Calculated properties

Q: What does rev-vdW-DF2 give for CH3C(CH2)CH3(ads) → CH3C(CH2)CH2(ads) + H(ads) on the Ru(10-15) surface (remark: not checked against measurements)?
A: The reaction energy (each species adsorbed separately) is -0.61 eV.

Task: estimate the RPBE//r²SCAN+rVV10 result for the reaction 1/2 H2(g) → H(surface) on initially bare Si(100), with buckled dimers (p(2×2)), after adsorbing 6.8 H per nm² (1.18 nm² cell) (remark: r2SCAN+rVV10 missed its lab check on metals).
Answer: mean reaction energy (from zero up to this coverage) -0.88 eV and mean reaction energy (from 5.1 per nm² up to this coverage) -0.92 eV

Q: What does rev-vdW-DF2 on r²SCAN+rVV10 geometries give for one Zn atom on free-standing monolayer h-BN with a four-atom hole (one B and its three neighbours) (remark: the same calculation in r2SCAN+rVV10 missed its lab check)?
A: The binding energy (at its deepest site, against the free atom, positive if bound) is 0.12 eV, the energy relative to the free atom (at the transition state for passing through) is 2.17 eV, the energy relative to an adatom on the pristine sheet (at its deepest site) is 0.00 eV and the energy relative to an adatom on the pristine sheet (at the transition state for passing through) is 2.29 eV.

Task: estimate the ωB97M-V//ωB97X-D3(BJ) result for the gas-phase dissociative ionization e⁻ + SiMe(OSiH3) → Si(OSiH3)⁺ + CH3 + 2 e⁻ (remark: not checked against measurements).
Answer: thermochemical threshold energy at 0 K 9.28 eV

Q: What does r²SCAN give for a Ga atom (neighbours O at 1.86, 1.87, 1.91 and 1.92 Å; nearest metal Ga at 2.78 Å; 1.9 Å from the defect) at an O vacancy (charge +1; the missing O was bonded to 3 Ga; nearest metals Ga at 1.7 Å, Ga at 1.9 Å, Ga at 2.1 Å, Ga at 3.0 Å and Ga at 3.5 Å) in non-crystalline Ga2O3 (remark: not checked against measurements; a learned potential made the glass; this method's Ga and In couplings were 30 to 70% too small in two measured radicals; the isotropic part lacks core polarization; this form is never the stable one in HSE06)?
A: The isotropic ⁶⁹Ga hyperfine coupling is 325 MHz, the principal ⁶⁹Ga hyperfine value (smallest in size) is 306 MHz, the principal ⁶⁹Ga hyperfine value (middle in size) is 308 MHz and the principal ⁶⁹Ga hyperfine value (largest in size) is 361 MHz.

Q: What does r²SCAN+rVV10//rev-vdW-DF2 give for COOH adsorbed on Rh(111) precovered with 6.0 CO per nm² (1.01 nm² cell) (remark: the same calculation in rev-vdW-DF2 missed its lab check on clean surfaces; the slab's lower magnetic state isn't used)?
A: The formation energy (against H2O(g), CH4(g) and H2(g)) is 1.12 eV and the change in adsorption energy from the clean surface (positive if weaker) is -0.08 eV.

Q: What does transition-state theory on RPBE with r²SCAN+rVV10's prefactor give for a single cobalt adatom on Cu(111) whose surface layer is a quarter In (remark: not checked against measurements; the added element's arrangement is assumed; the prefactor is assumed, and may be tenfold off)?
A: The rate per path of exchange with a surface atom (25 °C) is 10 s⁻¹, the rate per path of exchange with a surface atom (100 °C) is 2000 s⁻¹, the rate per path of exchange with a surface atom (250 °C) is 880000 s⁻¹ and the rate per path of exchange with a surface atom (400 °C) is 2.5e+07 s⁻¹.

Task: estimate the transition-state theory on r²SCAN+rVV10 result for the reaction Hf(NMe2)4 → Hf(NMe2)3* + NMe2* (Hf(NMe2)4 = tetrakis(dimethylamido)hafnium) at a full inhibitor layer of (dimethylamino)trimethylsilane (bound by SiMe3(NMe2) → SiC4H12N* + CH3*; 0.9 per nm²) on pristine amorphous Al2O3 (supercell area 1.11 nm², p_gas = 10 Pa) (remark: not checked against measurements; an unconfirmed saddle; one patch of a glass that a learned potential made; the product can fall back, so it assumes a further step that takes 1 s; with estimated vibrations).
Answer: log10 of the net rate per site in s⁻¹, ignoring competing reactions (150 °C) -11.7, log10 of the net rate per site in s⁻¹, ignoring competing reactions (250 °C) -13.2 and log10 of the net rate per site in s⁻¹, ignoring competing reactions (350 °C) -14.2

Task: estimate the a mean-field microkinetic model on optB88-vdW//rev-vdW-DF2 (worse than guessing on published processes) result for Ni(PF3)4/Al(CH3)2Cl/H2 thermal ALD of NiAl (dosed in that order) on Al/Ni-terminated NiAl(110) (doses: 10 Pa for 2 s then 100 Pa for 10 s then 100 Pa for 10 s, with 5 s purges) (remark: this model missed its lab check; saturation is unsure, as dense layers rebuild the surface; no growth of NiAl, with solid C favoured; that may be false, as this functional puts deposition too far uphill).
Answer: net Al growth per cycle (100 °C) 0.00 atoms/nm², net Ni growth per cycle (100 °C) 0.00 atoms/nm², net Al growth per cycle (200 °C) 0.00 atoms/nm², net Ni growth per cycle (200 °C) 0.00 atoms/nm², net Al growth per cycle (300 °C) 0.00 atoms/nm² and net Ni growth per cycle (300 °C) 0.00 atoms/nm²

Task: estimate the r²SCAN+rVV10 result for wurtzite AlN with Zn on 8.33% of the cation sites and Ti on 8.33% of the cation sites ((0001) film at -2% biaxial strain, one quasi-random Al40Zn4Ti4N48 cell) (remark: this method missed its lab check).
Answer: electromechanical coupling kt² 4.3 %

Task: estimate the r²SCAN result for Ge on Ti's site in amorphous TiN (mean over sites) (remark: not checked against measurements; a learned potential made the glass; some hops differ from the host atom's; some hops don't start from their lowest state; sites were chosen for an easy hop of the host's atom).
Answer: binding energy to a neighbouring Ti vacancy (positive if they attract) 0.17 eV and activation energy of the vacancy hop relative to Ti's own (barrier difference less binding) -0.67 eV

Q: What does rev-vdW-DF2 on r²SCAN+rVV10 geometries give for the reaction Si-O + H2O → Si-OH + H-O of one molecule with one Si-O bond in OSG network (SiCOH) of composition Si27C18O45H54 with 1.5 silicon atoms per CH3 group (for a single site chosen for its low-energy product, bond length 1.64 Å, the Si under attack bound to 3 O and 1 C and the departing O to 2 Si at 140° to that bond) (remark: barely checked against measurements; the glass is a bond-switching model; probably about 0.2 eV too low, to judge by coupled cluster on molecules)?
A: The transition-state energy (relative to the free gas and the empty glass) is 1.26 eV and the activation barrier (from the molecule's lowest state beside the bond) is 1.57 eV.

Task: estimate the r²SCAN result for a Ge monovacancy (V_Ge) in quartz-type GeO2 (defect charge of -2) (remark: such values missed their lab check).
Answer: initial-state O 1s binding-energy shift from the perfect crystal (one atom 1.3 Å from the defect's centre) 0.44 eV, initial-state O 1s binding-energy shift from the perfect crystal (one atom 2.2 Å from the defect's centre) -2.30 eV, initial-state O 1s binding-energy shift from the perfect crystal (one atom 2.3 Å from the defect's centre) 0.56 eV, initial-state O 1s binding-energy shift from the perfect crystal (one atom 2.8 Å from the defect's centre) -1.25 eV, initial-state Ge 2p binding-energy shift from the perfect crystal (one atom 2.9 Å from the defect's centre) -0.65 eV and initial-state O 1s binding-energy shift from the perfect crystal (one atom 3.0 Å from the defect's centre) -2.14 eV

Task: estimate the r²SCAN result for interstitial H in amorphous InGaZnO4 (168-atom sample no. 6) (remark: a learned potential made the glass; not checked against measurements; the RPA puts such levels lower in energy).
Answer: transition level below conduction band (+1/-1, between each charge's most stable site, counting only the hydride at -1) -1.10 eV and transition level below conduction band (+1/-1, between each charge's most stable site) -1.01 eV

Q: What does r²SCAN give for the APB on (110) in CuBe [Pm-3m, No. 221] (displacement vector 1/2[1-11]) (remark: rough)?
A: The expansion normal to the fault is 0.06 Å.

Task: estimate the HSE result for interstitial F in amorphous In-Ga oxide (In:Ga = 1:1) (at a site where it rests at charge -1 as a fluoride ion, with F bonded to Ga at 2.02 Å, Ga at 2.06 Å, In at 2.40 Å, Fermi level at the conduction band minimum, against ½F2) (remark: a learned potential made the glass; not checked against measurements; one site in one model).
Answer: formation energy (charge -1) -2.86 eV